{"formula": "MnFe2Ni3", "sg": "P2/m", "xc": "DFT (LDA)", "density of states within about 0.2 eV of the Fermi level [states/eV per atom]": 1.172, "spin polarisation near the Fermi level [%]": 23.27, "largest spin moment on one atom [μB]": 2.275}
{"formula": "erbium silicide ErSi2", "sg": "No. 191", "xc": "DFT-r2SCAN", "remark": "doubtful", "density of states within about 0.2 eV of the Fermi level [states/eV per atom]": 1.261, "mean Fermi velocity [10⁵ m/s]": 3.056, "spin polarisation near the Fermi level [%]": -57.84}
{"formula": "sodium sulfide Na2S", "sg": "No. 194", "case": "P = 2 GPa", "xc": "DFT-PBE", "change in volume [%]": -6.499}
{"formula": "Cu2GaAlTe4", "sg": "I-4", "case": "+1.2% uniaxial strain along [100]", "xc": "MACE-MPA-0+D3(BJ) (machine-learned potential)", "volume [Å³ per atom]": 27.2}
{"formula": "K4Cd2CS2", "sg": "No. 123", "case": "P = 1.5 GPa", "xc": "PBE+D3", "density of states within about 0.2 eV of the Fermi level [states/eV per atom]": 0.474}
{"formula": "SrFeNO2", "sg": "No. 123", "xc": "DFT-PBE", "lattice constant a [Å]": 3.996, "lattice constant c [Å]": 3.593, "density [g/cm³]": 5.483, "mean distance to the nearest neighbour [Å]": 2.055, "shortest distance from N to its first shell of neighbours [Å]": 1.796, "longest distance from N to its first shell of neighbours [Å]": 1.796}
{"formula": "tin platinum selenide SnPtSe4", "case": "free-standing 2D crystal, ε_biax = -3% in plane", "xc": "DFT-PBE", "ionization energy [eV]": 5.27}
{"formula": "4H-SiC", "sg": "P63mc", "case": "-1.6% uniaxial strain along [0001]", "xc": "DFT-PBEsol", "lowest optical phonon at the zone centre (negative if imaginary) [cm⁻¹]": 188.5, "mean electronic relative permittivity": 7.175, "lab value": "unstrained SiC (4H, P63mc): electronic permittivity = 6.56 (in the basal plane)"}